First-principles data

* CdZnSeTe (No. 1), neutral zinc vacancy (VZn) (site 2 of 4), 32-atom cell, from the pure elements: HSE06 (remark: doubtful: it includes the strain energy of another functional's geometry) defect formation energy 3.80 eV